Simulation summary

compound; symmetry; method; result
Al1 Ir6 Sc5; Immm; r2SCAN; "n(Sc 3d) per atom summed over filled states 1.9; Sc 3d-band center vs. EF (occupied states) -3.20 eV; n(Ir 5d) per atom summed over filled states 8.1; Ir 5d-band center vs. EF (occupied states) -3.28 eV; n(Al 3p) per atom summed over filled states 2.3; Al 3p-band center vs. EF (occupied states) -4.26 eV"
Ge13 Ir4 Yb3; Pm-3n; r2SCAN; "n(Ge 4s) per atom summed over filled states 1.4; Ge 4s-band center vs. EF (occupied states) -8.64 eV; n(Ge 4p) per atom summed over filled states 2.6; Ge 4p-band center vs. EF (occupied states) -3.69 eV"
Sc4AsSe3; I4/mmm; r2SCAN; "n(Sc 3d) per atom summed over filled states 1.9; Sc 3d-band center vs. EF (occupied states) -3.32 eV; n(As 4s) per atom summed over filled states 1.6; As 4s-band center vs. EF (occupied states) -11.86 eV; n(As 4p) per atom summed over filled states 4.1; As 4p-band center vs. EF (occupied states) -3.63 eV"
B4 Dy4 F2 O11; C2/c; r2SCAN; "n(F 2p) per atom summed over filled states 5.6; fluorine 2p band centre (filled states only, valence band top at zero) -3.69 eV"
B1 Rh6 Sn4; P6_3/mmc; r2SCAN; "n(Rh 4d) per atom summed over filled states 8.4; Rh 4d-band center vs. EF (occupied states) -2.79 eV; n(Sn 5s) per atom summed over filled states 1.4; Sn 5s-band center vs. EF (occupied states) -8.02 eV; n(Sn 5p) per atom summed over filled states 2.4; Sn 5p-band center vs. EF (occupied states) -3.75 eV"
F7 Ir1 Tl3; Cm; r2SCAN+rVV10; "n(F 2p) per atom summed over filled states 5.5; fluorine 2p band centre (filled states only, valence band top at zero) -4.68 eV"
F4 Rb1 Tl1; Pbcm; r2SCAN; "n(F 2p) per atom summed over filled states 5.6; fluorine 2p band centre (filled states only, valence band top at zero) -1.41 eV"
Nb6Mo5Pd; Immm; r2SCAN; "n(Nb 4d) per atom summed over filled states 4.1; Nb 4d-band center vs. EF (occupied states) -2.33 eV; n(Mo 4d) per atom summed over filled states 5.3; Mo 4d-band center vs. EF (occupied states) -2.15 eV; n(Pd 4d) per atom summed over filled states 9.1; Pd 4d-band center vs. EF (occupied states) -4.13 eV"
Mo3 Ti5; Pmm2; r2SCAN; "n(Ti 3d) per atom summed over filled states 2.9; Ti 3d-band center vs. EF (occupied states) -1.29 eV; n(Mo 4d) per atom summed over filled states 5.5; Mo 4d-band center vs. EF (occupied states) -2.06 eV"
In2 Mg1 Pt9; P4/mmm; r2SCAN; "n(Pt 5d) per atom summed over filled states 9.0; Pt 5d-band center vs. EF (occupied states) -3.18 eV; n(In 5s) per atom summed over filled states 1.2; In 5s-band center vs. EF (occupied states) -6.35 eV; n(In 5p) per atom summed over filled states 2.1; In 5p-band center vs. EF (occupied states) -4.74 eV"
ordered SrMg2Sn0.5Ge1.5; P-4m2; r2SCAN; "n(Sn 5s) per atom summed over filled states 1.7; Sn 5s-band center vs. EF (occupied states) -7.36 eV; n(Sn 5p) per atom summed over filled states 3.5; Sn 5p-band center vs. EF (occupied states) -2.49 eV; n(Ge 4s) per atom summed over filled states 1.7; Ge 4s-band center vs. EF (occupied states) -8.19 eV"
H4 Pd1 Rb2; P4_2/mnm; r2SCAN; "n(Rb 4p) per atom summed over filled states 6.0; rubidium 4p band centre (filled states only, valence band top at zero) -9.99 eV; n(Pd 4d) per atom summed over filled states 9.3; palladium 4d band centre (filled states only, valence band top at zero) -1.10 eV; n(H 1s) per atom summed over filled states 1.3; hydrogen 1s band centre (filled states only, valence band top at zero) -1.65 eV"
Cr1 Cu2 In1 O4; P-3m1; r2SCAN+U; "n(Cu 3d) per atom summed over filled states 9.6; copper 3d band centre (filled states only, valence band top at zero) -1.42 eV; n(In 5s) per atom summed over filled states 0.5; indium 5s band centre (filled states only, valence band top at zero) -6.90 eV; n(In 5p) per atom summed over filled states 0.7; indium 5p band centre (filled states only, valence band top at zero) -5.21 eV"
ordered Y2Sn0.5Ge0.5N; P-6m2; r2SCAN; "n(Ge 4s) per atom summed over filled states 1.5; Ge 4s-band center vs. EF (occupied states) -8.25 eV; n(Ge 4p) per atom summed over filled states 2.9; Ge 4p-band center vs. EF (occupied states) -2.06 eV; n(N 2p) per atom summed over filled states 4.1; N 2p-band center vs. EF (occupied states) -3.74 eV"
Br6 Mg2 Sr1; P-31m; r2SCAN+rVV10; "n(Br 4p) per atom summed over filled states 5.8; bromine 4p band centre (filled states only, valence band top at zero) -1.33 eV"
Ag1 Ga1 La1; C2/m; r2SCAN; "n(Ga 4s) per atom summed over filled states 1.2; Ga 4s-band center vs. EF (occupied states) -6.24 eV; n(Ga 4p) per atom summed over filled states 2.3; Ga 4p-band center vs. EF (occupied states) -1.91 eV"
Re1 Tc1; P-6m2; r2SCAN; "n(Re 5d) per atom summed over filled states 5.9; Re 5d-band center vs. EF (occupied states) -2.98 eV; n(Tc 4d) per atom summed over filled states 6.1; Tc 4d-band center vs. EF (occupied states) -2.64 eV"
Fe12 La2 P7; Pm; r2SCAN; "n(La 5d) per atom summed over filled states 2.6; La 5d-band center vs. EF (occupied states) -3.58 eV; n(La 4f) per atom summed over filled states 0.3; La 4f-band center vs. EF (occupied states) -2.26 eV; n(Fe 3d) per atom summed over filled states 6.8; Fe 3d-band center vs. EF (occupied states) -2.90 eV"
Rb1 Se8 Ti5; C2/m; r2SCAN; "n(Rb 4p) per atom summed over filled states 6.0; Rb 4p-band center vs. EF (occupied states) -12.12 eV; n(Ti 3d) per atom summed over filled states 2.8; Ti 3d-band center vs. EF (occupied states) -2.57 eV; n(Se 4p) per atom summed over filled states 4.7; Se 4p-band center vs. EF (occupied states) -3.65 eV"
Nb4SnGeB2; P-6m2; r2SCAN; "n(Ge 4s) per atom summed over filled states 1.3; Ge 4s-band center vs. EF (occupied states) -8.69 eV; n(Ge 4p) per atom summed over filled states 2.7; Ge 4p-band center vs. EF (occupied states) -2.84 eV; n(B 2p) per atom summed over filled states 2.4; B 2p-band center vs. EF (occupied states) -2.99 eV"
Cu2 K1 Sb2 Y1; P-3m1; r2SCAN+rVV10; "n(K 3p) per atom summed over filled states 6.0; K 3p-band center vs. EF (occupied states) -14.91 eV; n(Y 4d) per atom summed over filled states 2.1; Y 4d-band center vs. EF (occupied states) -2.94 eV; n(Cu 3d) per atom summed over filled states 9.8; Cu 3d-band center vs. EF (occupied states) -3.25 eV"
Sb2 Sc1 Y3; Ibam; r2SCAN+rVV10; "n(Y 4d) per atom summed over filled states 2.2; Y 4d-band center vs. EF (occupied states) -1.84 eV; n(Sc 3d) per atom summed over filled states 1.9; Sc 3d-band center vs. EF (occupied states) -1.24 eV; n(Sb 5s) per atom summed over filled states 1.5; Sb 5s-band center vs. EF (occupied states) -9.93 eV"
EuZnIO6; P312; r2SCAN; "n(I 5p) per atom summed over filled states 1.4; iodine 5p band centre (filled states only, valence band top at zero) -6.46 eV; n(O 2p) per atom summed over filled states 5.0; oxygen 2p band centre (filled states only, valence band top at zero) -2.69 eV"
Pb2LaAgS4; Cmcm; r2SCAN+rVV10; "n(La 4f) per atom summed over filled states 0.2; lanthanum 4f band centre (filled states only, valence band top at zero) -1.72 eV; n(S 3p) per atom summed over filled states 4.7; sulfur 3p band centre (filled states only, valence band top at zero) -2.53 eV"
Sc3Cu6Ga5; Immm; r2SCAN; "n(Sc 3d) per atom summed over filled states 1.9; Sc 3d-band center vs. EF (occupied states) -1.97 eV; n(Cu 3d) per atom summed over filled states 9.7; Cu 3d-band center vs. EF (occupied states) -3.45 eV; n(Ga 4s) per atom summed over filled states 1.2; Ga 4s-band center vs. EF (occupied states) -6.98 eV"
Ag1 In1 Mo2 O8; P-3m1; r2SCAN; "n(Ag 4d) per atom summed over filled states 9.9; silver 4d band centre (filled states only, valence band top at zero) -0.90 eV; n(In 5s) per atom summed over filled states 0.4; indium 5s band centre (filled states only, valence band top at zero) -6.40 eV; n(In 5p) per atom summed over filled states 0.7; indium 5p band centre (filled states only, valence band top at zero) -4.67 eV"
Co4 Ge2 V1; R-3m; r2SCAN; "n(Ge 4p) per atom summed over filled states 3.2; Ge 4p-band center vs. EF (occupied states) -4.29 eV"
Ge1 Pb4 S5; I4; r2SCAN+rVV10; "n(S 3p) per atom summed over filled states 4.6; sulfur 3p band centre (filled states only, valence band top at zero) -2.86 eV"
Cu2 Ti1; Cmcm; r2SCAN; "n(Ti 3d) per atom summed over filled states 3.0; Ti 3d-band center vs. EF (occupied states) -2.17 eV; n(Cu 3d) per atom summed over filled states 9.7; Cu 3d-band center vs. EF (occupied states) -3.74 eV"
Ga3 Hf1 Sc5; P6_3/mcm; r2SCAN; "n(Sc 3d) per atom summed over filled states 1.8; Sc 3d-band center vs. EF (occupied states) -1.43 eV; n(Hf 5d) per atom summed over filled states 3.0; Hf 5d-band center vs. EF (occupied states) -1.61 eV; n(Ga 4s) per atom summed over filled states 1.2; Ga 4s-band center vs. EF (occupied states) -6.55 eV"
Mg6Ni2Rh; Immm; r2SCAN; "n(Ni 3d) per atom summed over filled states 9.1; Ni 3d-band center vs. EF (occupied states) -1.69 eV; n(Rh 4d) per atom summed over filled states 9.0; Rh 4d-band center vs. EF (occupied states) -2.01 eV"
In4 N5 Pd3 Sr8; Immm; r2SCAN; "n(N 2p) per atom summed over filled states 4.6; N 2p-band center vs. EF (occupied states) -2.12 eV"